Relaxed structures from a DFT study of these cases:
- an O vacancy with added H near the interface of Al2O3 on GaN(0001)
- an O vacancy near the interface of Al2O3 on GaN(0001)

They can include metastable forms and reference structures, such as a clean host or a free molecule. Learned potentials proposed many of the starting structures, and made any amorphous part.

A periodic cell (Al52Ga75H5N75O78, charge +2, net moment 1 μB), relaxed in r2SCAN:
285
Lattice="11.4785 0 0 -0.4415 11.47 0 -0.3313 -0.3754 23.6772" pbc="T T T"
N 2.535 3.998 0.039
N 0.798 10.089 0.028
N 8.755 2.463 0.125
N 7.877 5.495 0.07
N 6.545 0.177 0.235
N 0.341 1.688 0.192
N 10.966 4.774 0.181
N 4.756 6.275 0.195
N 10.051 7.838 0.243
N 6.967 8.56 0.162
N 3.918 9.375 0.206
N 1.697 7.06 0.253
N 9.164 10.898 0.268
Ga 5.161 1.481 0.667
Ga 2.163 2.197 0.686
Ga 7.366 3.738 0.69
Ga 4.311 4.471 0.741
Ga 2.544 10.631 0.734
Ga 8.307 0.731 0.844
Ga 10.484 2.997 0.796
Ga 1.252 5.239 0.801
Ga 9.589 6.025 0.809
Ga 6.566 6.756 0.782
Ga 3.486 7.583 0.825
Ga 0.34 8.353 0.806
Ga 5.68 9.833 0.835
Ga 10.973 11.334 0.786
Ga 8.701 9.085 0.86
N 5.188 1.437 2.662
N 2.117 2.199 2.665
N 10.509 2.963 2.74
N 7.401 3.723 2.685
N 4.309 4.484 2.709
N 1.242 5.255 2.744
N 6.536 6.782 2.742
N 2.544 10.617 2.705
N 10.961 11.368 2.734
N 8.293 0.687 2.774
N 9.621 6.016 2.759
N 3.441 7.559 2.762
N 0.359 8.321 2.752
N 8.733 9.085 2.794
N 5.655 9.85 2.771
Ga 3.435 0.929 3.335
Ga 5.642 3.209 3.329
Ga 6.514 0.18 3.363
Ga 0.364 1.686 3.359
Ga 8.733 2.475 3.374
Ga 2.556 3.966 3.363
Ga 10.953 4.745 3.384
Ga 7.851 5.494 3.362
Ga 4.766 6.265 3.358
Ga 1.677 7.037 3.391
Ga 10.069 7.801 3.389
Ga 6.969 8.563 3.401
Ga 3.875 9.349 3.37
Ga 0.8 10.098 3.391
Ga 9.187 10.876 3.385
N 6.517 0.168 5.311
N 3.423 0.923 5.298
N 0.351 1.681 5.319
N 8.739 2.459 5.328
N 5.639 3.216 5.291
N 2.539 3.97 5.322
N 10.946 4.738 5.338
N 7.851 5.506 5.314
N 4.756 6.277 5.315
N 1.663 7.025 5.341
N 10.069 7.796 5.34
N 6.969 8.575 5.344
N 3.867 9.336 5.323
N 0.785 10.085 5.338
N 9.186 10.869 5.334
Ga 5.185 1.437 5.936
Ga 7.402 3.729 5.947
Ga 4.308 4.49 5.932
Ga 6.526 6.785 5.948
Ga 8.287 0.667 5.95
Ga 2.104 2.19 5.976
Ga 10.507 2.955 5.975
Ga 1.223 5.248 5.995
Ga 9.614 6.013 5.966
Ga 3.423 7.55 5.963
Ga 0.35 8.303 5.997
Ga 8.747 9.082 5.966
Ga 5.631 9.856 5.955
Ga 2.544 10.612 5.961
Ga 10.95 11.37 5.98
N -0.074 -0.119 7.933
N 8.287 0.647 7.899
N 5.178 1.434 7.881
N 2.099 2.18 7.941
N 10.51 2.939 7.936
N 7.405 3.725 7.895
N 4.302 4.496 7.879
N 9.611 6.002 7.914
N 6.534 6.795 7.892
N 3.408 7.542 7.917
N 8.764 9.074 7.911
N 5.624 9.858 7.903
N 2.537 10.598 7.905
N 1.212 5.232 7.965
N 0.358 8.28 7.952
Ga 6.51 0.18 8.539
Ga 3.432 0.893 8.549
Ga 8.727 2.428 8.52
Ga 5.627 3.218 8.491
Ga 7.846 5.513 8.545
Ga 4.764 6.283 8.5
Ga 6.981 8.596 8.503
Ga 3.857 9.329 8.542
Ga 0.338 1.649 8.601
Ga 2.561 3.964 8.562
Ga 10.908 4.731 8.594
Ga 1.667 7.004 8.629
Ga 10.067 7.772 8.578
Ga 0.797 10.06 8.598
Ga 9.192 10.862 8.56
N 5.616 3.238 10.424
N 4.775 6.303 10.427
N 6.991 8.646 10.433
N 6.475 0.227 10.491
N 3.422 0.871 10.501
N 8.708 2.421 10.452
N 2.59 3.941 10.537
N 7.816 5.518 10.506
N 10.062 7.749 10.519
N 3.848 9.329 10.485
N 0.815 10.009 10.549
N 9.21 10.879 10.503
N 0.326 1.623 10.597
N 10.859 4.718 10.573
N 1.675 6.943 10.635
Ga 7.386 3.707 11.007
Ga 5.63 9.892 11.033
Ga 5.141 1.503 11.11
Ga 2.125 2.145 11.094
Ga 10.431 2.905 11.113
Ga 4.365 4.543 11.068
Ga 6.517 6.852 11.054
Ga 3.465 7.55 11.123
Ga 8.774 9.104 11.071
Ga 8.269 0.646 11.175
Ga 1.181 5.122 11.175
Ga 9.542 6.018 11.247
Ga 2.546 10.572 11.209
Ga -0.512 11.248 11.247
Ga 0.33 8.238 11.266
H 8.249 0.556 12.707
O 7.285 3.38 12.835
O 6.631 7.344 12.823
O 4.726 2.043 12.916
O 1 4.374 12.889
O 4.759 4.792 12.929
O 3.891 7.52 12.928
H 0.239 8.129 12.864
O 9.065 9.03 12.912
O 5.4 9.963 12.857
O 1.964 1.881 12.97
O 10.282 2.686 13.035
O 9.133 6.179 13.11
O -0.243 10.736 13.059
O 2.627 10.766 13.116
Al 0.469 2.514 13.715
Al 5.651 3.402 13.742
Al 8.181 7.688 13.651
Al 5.372 8.348 13.793
Al 8.651 2.91 13.892
Al 4.069 6.087 13.933
Al 4.237 10.77 13.942
Al 3.336 2.07 14.123
Al 10.446 9.413 14.119
Al 1.14 11.158 14.273
Al 1.184 4.877 14.512
O 8.517 1.36 14.768
O 6.989 8.644 14.808
O 0.254 1.024 14.851
Al 9.479 5.772 14.85
O 2.553 5.895 14.873
O 5.378 0.583 14.961
O 4.152 3.433 14.998
O 9.662 7.757 15.018
O 4.416 9.404 15.007
O 8.996 4.088 15.11
O 5.142 6.846 15.056
O 2.924 0.719 15.249
O 6.687 3.064 15.203
O 1.273 3.221 15.18
O -0.277 5.431 15.213
O 0.569 9.679 15.234
O 9.356 10.397 15.256
Al 10.04 0.66 15.363
Al 6.892 1.247 15.594
O 7.616 6.04 15.631
Al 7.84 9.759 15.906
Al 6.519 7.359 16.123
Al 7.506 4.326 16.261
Al 2.464 6.547 16.545
O 7.08 11.158 16.527
Al 4.352 0.878 16.552
Al 0.649 2.181 16.629
O 10.33 1.709 16.734
Al 4.297 3.937 16.723
O 2.65 8.273 16.667
Al 4.116 9.192 16.685
Al 9.533 7.811 16.825
Al 0.909 8.904 16.878
Al -0.21 5.371 17.024
O 0.796 6.821 17.063
O 7.915 8.406 17.058
O 6.044 1.517 17.197
O 9.66 6.102 17.153
O 5.906 4.558 17.319
O 3.728 2.4 17.392
O 5.341 8.05 17.36
O 0.288 3.748 17.517
O 3.191 5.216 17.456
O 10.673 8.925 17.501
O 3.974 10.781 17.463
O 8.543 3.963 17.752
O 1.38 1.26 17.929
Al 9.463 2.521 18.023
Al 7.05 0.435 18.073
O 1.541 9.778 18.424
O 8.471 1.206 18.684
Al 9.037 5.577 18.81
Al 1.49 -0.059 19.085
Al 5.925 4.675 19.145
Al 5.086 7.689 19.079
Al 3.471 2.37 19.154
Al 10.191 9.248 19.227
O 10.798 5.098 19.281
O 5.868 10.861 19.27
O -0.659 10.998 19.339
O 10.545 2.27 19.42
Al 0.339 3.521 19.374
Al 2.947 5.337 19.412
O 4.674 6.015 19.422
O 9.636 7.33 19.416
O 3.754 8.824 19.397
O 8.631 10.187 19.37
Al 4.064 10.663 19.365
O 2.196 3.639 19.47
O 1.712 6.652 19.535
Al 9.852 0.519 19.644
O 3.357 0.605 19.556
O 4.939 3.289 19.704
O 7.52 5.246 19.738
Al 1.962 8.465 19.674
Al -0.151 6.722 19.927
O 6.502 8.143 19.945
Al 7.072 9.755 19.893
O 0.166 8.537 20.132
O 1.582 -0.276 21.117
O 0.507 3.654 21.291
O 3.074 5.15 21.323
O 3.976 10.636 21.314
O 9.34 0.669 21.39
O 6.767 2.09 21.369
O 3.445 2.285 21.484
O 2.072 8.666 21.496
Al 5.297 2.966 21.606
O 8.982 3.884 21.589
O 5.815 4.786 21.609
O 10.819 6.27 21.618
Al 3.148 0.452 21.658
Al 7.595 5.142 21.696
O 4.836 7.657 21.749
O 10.01 9.281 21.703
Al 0.491 9.611 21.749
O 7.219 9.797 21.662
Al 2.239 3.646 21.802
O 7.988 6.918 21.762
Al 8.378 2.151 21.915
Al 6.632 8.091 21.895
Al 10.617 4.508 22.008
Al 4.492 5.913 22.014
Al 3.683 9.023 22.031
Al 9.619 7.523 22.061
Al 8.767 10.506 22.119
H -0.022 1.292 22.847
H 6.253 -0.234 22.892
H 1.373 6.707 22.91
N 3.096 0.518 23.638
N 5.27 2.864 23.662

A periodic cell (Al52Ga75H5N75O78, charge +2, net moment 1 μB), relaxed in r2SCAN:
285
Lattice="11.4785 0 0 -0.4415 11.47 0 -0.3313 -0.3754 23.6772" pbc="T T T"
N 7.856 5.497 0.041
N 0.793 10.085 0.04
N 8.74 2.457 0.117
N 2.527 4.01 0.07
N 10.95 4.787 0.134
N 6.957 8.554 0.149
N 6.538 0.171 0.225
N 0.336 1.687 0.189
N 4.744 6.266 0.169
N 3.895 9.36 0.188
N 1.68 7.062 0.256
N 10.039 7.833 0.306
N 9.153 10.886 0.297
Ga 5.16 1.481 0.67
Ga 2.157 2.199 0.695
Ga 7.355 3.737 0.68
Ga 4.311 4.469 0.75
Ga 2.543 10.628 0.747
Ga 10.476 3.007 0.773
Ga 1.225 5.243 0.802
Ga 9.572 6.003 0.812
Ga 6.551 6.751 0.774
Ga 3.476 7.57 0.825
Ga 0.34 8.355 0.84
Ga 5.663 9.829 0.82
Ga 10.967 11.339 0.8
Ga 8.296 0.731 0.853
Ga 8.677 9.082 0.895
N 5.191 1.444 2.658
N 2.119 2.206 2.664
N 10.508 2.974 2.722
N 7.4 3.732 2.675
N 4.314 4.492 2.709
N 1.235 5.265 2.744
N 6.535 6.788 2.732
N 2.546 10.625 2.709
N 10.961 11.377 2.74
N 8.291 0.694 2.777
N 9.616 6.016 2.76
N 3.443 7.563 2.76
N 0.359 8.331 2.775
N 8.726 9.091 2.815
N 5.652 9.857 2.756
Ga 3.438 0.941 3.332
Ga 0.363 1.701 3.349
Ga 5.644 3.216 3.327
Ga 6.511 0.186 3.36
Ga 8.732 2.486 3.362
Ga 2.557 3.977 3.351
Ga 10.949 4.75 3.38
Ga 7.844 5.501 3.358
Ga 4.769 6.272 3.355
Ga 1.681 7.045 3.39
Ga 10.064 7.804 3.39
Ga 6.957 8.57 3.4
Ga 3.877 9.359 3.366
Ga 0.803 10.115 3.397
Ga 9.185 10.888 3.388
N 6.528 0.181 5.313
N 3.436 0.941 5.295
N 0.364 1.697 5.31
N 8.751 2.471 5.32
N 5.652 3.226 5.291
N 2.557 3.984 5.313
N 10.957 4.75 5.339
N 7.86 5.518 5.315
N 4.773 6.289 5.313
N 1.681 7.043 5.344
N 10.076 7.808 5.35
N 6.975 8.588 5.345
N 3.882 9.357 5.321
N 0.798 10.108 5.346
N 9.196 10.884 5.338
Ga 8.299 0.683 5.944
Ga 5.198 1.448 5.934
Ga 7.416 3.735 5.934
Ga 4.326 4.5 5.923
Ga 6.542 6.798 5.94
Ga 3.453 7.569 5.941
Ga -0.078 -0.077 5.968
Ga 2.12 2.206 5.962
Ga 10.52 2.961 5.958
Ga 1.245 5.256 5.966
Ga 9.624 6.018 5.951
Ga 0.364 8.322 5.969
Ga 8.751 9.098 5.951
Ga 5.648 9.871 5.952
Ga 2.565 10.634 5.952
N -0.062 -0.084 7.932
N 8.31 0.671 7.902
N 5.193 1.448 7.885
N 2.118 2.21 7.933
N 10.534 2.952 7.925
N 7.427 3.736 7.889
N 4.329 4.515 7.878
N 1.248 5.257 7.945
N 9.629 6.013 7.923
N 6.563 6.819 7.894
N 3.457 7.576 7.903
N 0.379 8.316 7.947
N 8.775 9.101 7.913
N 5.655 9.879 7.908
N 2.564 10.637 7.907
Ga 6.532 0.204 8.535
Ga 8.752 2.453 8.514
Ga 5.649 3.228 8.483
Ga 10.952 4.735 8.54
Ga 7.845 5.517 8.52
Ga 4.797 6.3 8.486
Ga 1.717 7.038 8.534
Ga 10.074 7.803 8.505
Ga 6.996 8.617 8.513
Ga 3.886 9.371 8.529
Ga 0.82 10.116 8.549
Ga 3.443 0.94 8.566
Ga 0.37 1.681 8.6
Ga 2.59 3.982 8.553
Ga 9.209 10.889 8.553
N 5.647 3.244 10.413
N 4.828 6.323 10.42
N 6.516 0.249 10.486
N 3.415 0.936 10.527
N 8.753 2.453 10.457
N 2.616 3.993 10.537
N 10.938 4.726 10.533
N 7.826 5.519 10.509
N 10.088 7.768 10.503
N 7.026 8.666 10.467
N 3.879 9.389 10.48
N 0.833 10.072 10.537
N 9.242 10.891 10.515
N 0.368 1.657 10.602
N 1.746 7.022 10.565
Ga 7.397 3.696 11.034
Ga 4.411 4.552 11.048
Ga 9.58 5.984 11.034
Ga 0.389 8.279 10.984
Ga 5.661 9.934 11.05
Ga 5.171 1.51 11.142
Ga 10.48 2.916 11.116
Ga 1.256 5.227 11.093
Ga 6.556 6.876 11.091
Ga 3.545 7.601 11.08
Ga 8.805 9.129 11.084
Ga -0.049 -0.152 11.242
Ga 8.297 0.676 11.161
Ga 2.143 2.218 11.202
Ga 2.575 10.634 11.2
H 8.357 0.622 12.698
O 4.839 1.848 12.933
O 7.308 3.356 12.862
O 4.852 4.732 12.896
O 1.068 5.017 12.93
O 6.738 7.367 12.877
O 4.026 7.521 12.862
O 9.221 8.987 12.95
O 5.409 10.014 12.879
O 1.806 2.4 13.055
O 10.349 2.938 13.059
O 9.271 6.211 13.074
O -0.223 10.824 13.07
O 2.584 10.845 13.095
H 10.151 6.631 13.197
Al 5.595 3.246 13.736
Al 0.439 3.515 13.785
Al 8.217 7.781 13.759
Al 5.369 8.416 13.821
Al 8.691 2.869 13.868
Al 4.205 6.067 13.856
Al 4.214 10.911 13.909
Al 10.508 9.557 14.132
Al 1.612 -0.228 14.297
Al 0.95 6.147 14.327
Al 2.8 2.424 14.552
O 2.677 6.072 14.723
O 8.59 1.326 14.774
O -0.408 5.002 14.828
O 7.004 8.683 14.885
O 4.114 3.544 14.997
O 5.184 6.883 15.046
O 4.285 9.432 14.965
O 5.482 0.475 15.064
Al 9.3 5.673 15.127
O 9.557 7.553 15.121
O 0.368 0.794 15.214
O 2.972 0.769 15.245
O 6.587 2.959 15.241
O 8.846 3.992 15.173
O 0.648 9.655 15.152
O 9.388 10.332 15.302
Al 10.09 0.606 15.434
O 1.329 3.156 15.363
Al 6.967 1.187 15.636
O 7.543 5.938 15.801
Al 7.914 9.699 16.038
Al 6.518 7.346 16.175
Al 7.375 4.182 16.33
O 0.84 6.473 16.297
Al 2.589 6.521 16.432
Al 4.442 0.858 16.535
Al -0.073 5.003 16.61
O 7.203 11.141 16.623
Al 0.627 1.998 16.684
Al 4.306 3.935 16.734
Al 4.077 9.195 16.66
O 2.576 8.246 16.783
Al 0.973 9.139 16.836
O 10.29 1.574 16.859
O 9.848 5.812 16.977
Al 9.584 7.593 17.07
O 7.956 8.302 17.123
O 6.097 1.48 17.251
O 3.753 2.369 17.323
O 5.873 4.499 17.393
O 3.196 5.211 17.414
O 5.303 8.059 17.354
O 10.789 8.844 17.411
O 3.954 10.767 17.474
O 0.125 3.597 17.571
O 8.491 3.849 17.778
Al 7.077 0.41 18.143
O 1.469 1.369 18.128
Al 9.478 2.464 18.104
O 1.523 9.856 18.436
Al 9.045 5.35 18.738
O 8.454 1.189 18.809
O 9.658 7.203 18.984
Al 3.338 2.334 19.052
Al 5.048 7.682 19.084
Al 10.271 9.326 19.102
Al 1.523 -0.023 19.21
Al 5.868 4.645 19.235
O 1.595 6.641 19.316
O 8.67 10.118 19.323
O 5.877 10.787 19.28
O -0.647 11.028 19.287
Al 0.311 3.467 19.426
O 2.146 3.672 19.399
Al 2.892 5.334 19.373
O 4.614 6.013 19.408
O 3.704 8.805 19.396
Al 4.066 10.643 19.388
O 10.538 2.208 19.517
O 10.683 4.956 19.475
O 3.379 0.595 19.606
Al 1.902 8.447 19.624
Al 9.85 0.497 19.704
O 4.827 3.255 19.696
O 7.516 5.209 19.717
Al -0.244 6.668 19.845
O 6.488 8.094 19.929
Al 7.108 9.685 19.869
O 0.083 8.496 20.059
O 1.565 -0.299 21.129
O 6.733 2.075 21.346
O 0.519 3.626 21.323
O 3.002 5.185 21.295
O 3.946 10.601 21.324
O 9.322 0.621 21.426
O 2.013 8.616 21.448
O 3.39 2.287 21.533
O 5.785 4.779 21.525
Al 5.247 2.931 21.585
O 8.95 3.858 21.585
O 10.768 6.326 21.572
O 7.245 9.753 21.633
Al 3.146 0.451 21.688
Al 7.588 5.133 21.675
O 8.012 6.922 21.726
O 4.815 7.644 21.726
O 10.021 9.261 21.742
Al 0.463 9.583 21.782
Al 8.344 2.13 21.913
Al 2.227 3.657 21.858
Al 10.591 4.519 21.937
Al 6.621 8.069 21.894
Al 4.457 5.903 21.99
Al 3.634 8.986 22.017
Al 9.611 7.531 22.166
Al 8.76 10.473 22.163
H -0.021 1.292 22.844
H 6.246 -0.23 22.882
H 1.349 6.715 22.913
N 3.089 0.511 23.648
N 5.259 2.865 23.645

A periodic cell (Al52Ga75H5N75O78, charge +1), relaxed in r2SCAN:
285
Lattice="11.4785 0 0 -0.4415 11.47 0 -0.3313 -0.3754 23.6772" pbc="T T T"
N 3.429 0.887 0.004
N 0.805 10.084 0.028
N 8.766 2.449 0.138
N 2.549 3.98 0.053
N 7.887 5.473 0.081
N 10.061 7.837 0.141
N 6.553 0.174 0.237
N 0.35 1.68 0.201
N 10.983 4.754 0.214
N 4.767 6.27 0.175
N 1.715 7.052 0.249
N 6.973 8.558 0.168
N 3.942 9.389 0.203
N 9.178 10.886 0.263
Ga 5.175 1.472 0.696
Ga 2.161 2.191 0.726
Ga 7.38 3.721 0.713
Ga 4.327 4.47 0.749
Ga 10.492 2.982 0.821
Ga 1.27 5.237 0.818
Ga 9.607 6.04 0.791
Ga 6.575 6.75 0.783
Ga 3.501 7.586 0.815
Ga 0.332 8.333 0.777
Ga 8.728 9.059 0.836
Ga 2.551 10.612 0.76
Ga 10.981 11.325 0.796
Ga 8.319 0.714 0.854
Ga 5.7 9.83 0.854
N 5.191 1.429 2.67
N 2.119 2.192 2.682
N 7.404 3.712 2.687
N 4.313 4.478 2.704
N 1.249 5.251 2.747
N 9.627 6.016 2.738
N 6.539 6.772 2.732
N 3.446 7.556 2.748
N 0.357 8.312 2.726
N 2.548 10.606 2.712
N 10.965 11.359 2.734
N 8.297 0.673 2.773
N 10.511 2.954 2.751
N 8.743 9.07 2.772
N 5.66 9.843 2.775
Ga 3.436 0.919 3.345
Ga 5.643 3.206 3.332
Ga 6.517 0.17 3.367
Ga 0.361 1.676 3.368
Ga 8.732 2.463 3.376
Ga 2.559 3.965 3.368
Ga 10.953 4.744 3.377
Ga 7.857 5.49 3.35
Ga 4.766 6.263 3.353
Ga 1.679 7.039 3.381
Ga 10.075 7.795 3.386
Ga 6.977 8.554 3.391
Ga 3.879 9.341 3.374
Ga 0.799 10.083 3.387
Ga 9.188 10.859 3.38
N 6.516 0.152 5.306
N 3.421 0.911 5.3
N 0.345 1.669 5.317
N 8.735 2.445 5.319
N 5.638 3.207 5.284
N 2.536 3.966 5.318
N 10.944 4.732 5.328
N 7.855 5.496 5.298
N 4.751 6.268 5.303
N 1.66 7.023 5.328
N 10.074 7.787 5.333
N 6.969 8.562 5.331
N 3.866 9.325 5.32
N 0.787 10.073 5.331
N 9.183 10.854 5.324
Ga 8.285 0.654 5.938
Ga 5.191 1.424 5.921
Ga 7.405 3.719 5.931
Ga 4.309 4.48 5.92
Ga 6.527 6.767 5.927
Ga 5.633 9.838 5.946
Ga 2.101 2.183 5.958
Ga 10.501 2.948 5.958
Ga 1.22 5.247 5.981
Ga 9.614 6.004 5.956
Ga 3.42 7.538 5.953
Ga 0.353 8.295 5.998
Ga 8.747 9.063 5.951
Ga 2.546 10.595 5.962
Ga 10.95 11.352 5.965
N 8.272 0.638 7.883
N 5.183 1.421 7.86
N 2.083 2.179 7.917
N 10.491 2.937 7.915
N 7.402 3.715 7.875
N 4.295 4.483 7.863
N 9.606 5.997 7.906
N 6.526 6.768 7.866
N 3.393 7.529 7.905
N 8.755 9.054 7.893
N 5.617 9.833 7.897
N 2.539 10.585 7.912
N -0.525 11.334 7.914
N 1.199 5.24 7.953
N 0.357 8.284 7.96
Ga 6.498 0.156 8.523
Ga 3.43 0.902 8.5
Ga 8.71 2.419 8.507
Ga 5.626 3.207 8.46
Ga 2.545 3.969 8.527
Ga 7.838 5.497 8.526
Ga 4.752 6.275 8.476
Ga 6.972 8.561 8.474
Ga 3.854 9.299 8.544
Ga 9.173 10.848 8.523
Ga 0.312 1.641 8.555
Ga 10.9 4.724 8.575
Ga 1.659 7.007 8.639
Ga 10.064 7.767 8.564
Ga 0.791 10.068 8.605
N 3.423 0.911 10.444
N 8.684 2.404 10.446
N 5.62 3.22 10.386
N 4.756 6.289 10.389
N 6.98 8.575 10.4
N 9.172 10.856 10.447
N 6.45 0.177 10.486
N 0.285 1.618 10.531
N 2.56 3.954 10.497
N 7.816 5.49 10.487
N 10.065 7.749 10.515
N 3.85 9.275 10.503
N 10.849 4.708 10.556
N 0.831 10.045 10.581
N 1.652 6.955 10.666
Ga 2.074 2.159 10.981
Ga 7.368 3.693 11.015
Ga 4.352 4.522 11.013
Ga 6.496 6.792 11.04
Ga 8.739 9.085 11.013
Ga 5.646 9.822 11.005
Ga 8.255 0.615 11.144
Ga 5.155 1.5 11.072
Ga 10.415 2.892 11.079
Ga 2.607 10.602 11.125
Ga 1.165 5.127 11.173
Ga 9.538 6.007 11.211
Ga 3.464 7.487 11.196
Ga -0.566 11.263 11.243
Ga 0.321 8.272 11.264
H 8.203 0.523 12.672
O 1.913 1.846 12.848
O 4.813 4.757 12.787
O 6.621 7.164 12.838
O 5.599 9.711 12.843
O 4.767 2.045 12.931
O 7.28 3.384 12.855
O 0.958 4.405 12.895
H 0.136 8.282 12.895
O 8.9 8.986 12.861
O 3.148 11.042 12.935
O 10.303 2.658 13.018
O 3.874 7.301 12.998
O 10.869 10.849 13.016
O 9.152 6.149 13.091
Al 3.347 1.205 13.592
Al 8.132 7.62 13.634
Al 0.51 2.507 13.668
Al 8.673 2.898 13.844
Al 5.611 3.449 13.771
Al 5.337 8.106 13.791
Al 10.277 9.484 13.924
Al 4.567 10.613 13.898
Al 4.093 5.772 14.098
Al 1.091 4.923 14.523
O 8.505 1.333 14.687
Al 9.451 5.744 14.811
O 6.983 8.564 14.826
O 5.472 0.497 14.938
O 2.445 5.931 14.92
O 0.233 1.048 14.954
O 4.381 4.125 15.029
O 9.648 7.766 14.988
O 4.423 9.292 14.981
O 8.998 4.05 15.101
O 5.156 6.769 15.111
O 1.106 3.275 15.17
Al 9.987 0.638 15.318
O 3.02 0.763 15.295
O 6.672 3.029 15.257
O -0.342 5.487 15.312
O 9.348 10.361 15.267
Al 6.938 1.249 15.583
O 0.686 9.79 15.633
Al 1.486 -0.007 15.746
O 7.679 6.02 15.655
Al 7.815 9.724 15.891
Al 6.532 7.314 16.148
Al 7.532 4.306 16.29
Al 4.433 0.906 16.524
Al 0.46 2.287 16.538
O 7.153 11.173 16.535
Al 2.463 6.508 16.584
O 10.197 1.735 16.707
Al 4.128 9.147 16.664
Al 4.396 4.064 16.762
Al 9.539 7.861 16.777
O 2.692 8.206 16.797
Al -0.266 5.397 17.119
O 7.921 8.417 17.081
Al 0.925 8.764 17.062
O 6.071 1.484 17.203
O 0.808 6.801 17.169
O 3.782 2.469 17.33
O 9.652 6.217 17.335
O 1.284 0.838 17.366
O 5.999 4.6 17.428
O 5.371 8.045 17.381
O 3.976 10.764 17.409
O 3.23 5.243 17.545
O 0.276 3.74 17.562
O 10.665 8.829 17.668
O 8.607 4.002 17.783
Al 7.091 0.421 18.083
Al 9.449 2.53 18.068
O 1.594 9.728 18.511
O 8.468 1.232 18.755
Al 9.054 5.626 18.924
Al 1.513 -0.104 19.01
Al 3.559 2.401 19.119
Al 5.117 7.691 19.098
Al 5.973 4.689 19.244
O 10.849 5.13 19.296
Al 4.03 10.676 19.318
O 5.855 10.858 19.254
O -0.625 11.013 19.337
O 3.249 0.639 19.355
O 10.641 2.225 19.38
Al 0.351 3.557 19.426
O 2.207 3.58 19.431
Al 2.988 5.312 19.437
O 3.799 8.831 19.441
Al 10.195 9.235 19.373
O 8.638 10.213 19.392
O 4.71 6.022 19.495
O 1.77 6.633 19.616
Al 9.869 0.507 19.663
O 4.981 3.277 19.723
O 7.567 5.23 19.817
O 9.638 7.319 19.772
Al 2.029 8.441 19.755
O 6.544 8.141 19.948
Al 7.069 9.767 19.903
Al -0.061 6.703 20.022
O 0.23 8.514 20.189
O 1.601 -0.266 21.132
O 0.537 3.635 21.3
O 3.109 5.083 21.32
O 3.941 10.702 21.265
O 9.372 0.678 21.402
O 6.795 2.083 21.375
O 3.462 2.238 21.471
O 2.118 8.682 21.545
O 9.025 3.865 21.605
O 5.83 4.762 21.604
O 10.019 9.325 21.621
Al 5.322 2.94 21.651
O 10.913 6.215 21.684
O 4.852 7.669 21.748
O 7.217 9.808 21.668
Al 3.119 0.452 21.763
Al 2.265 3.603 21.842
Al 7.609 5.119 21.764
O 7.955 6.892 21.805
Al 0.526 9.622 21.779
Al 8.4 2.143 21.943
Al 9.621 7.492 21.889
Al 6.643 8.091 21.92
Al 4.511 5.911 21.998
Al 3.73 9.065 22.035
Al 10.654 4.479 22.064
Al 8.774 10.512 22.127
H 6.267 -0.229 22.894
H -0.011 1.286 22.857
H 1.38 6.681 22.907
N 5.279 2.852 23.665
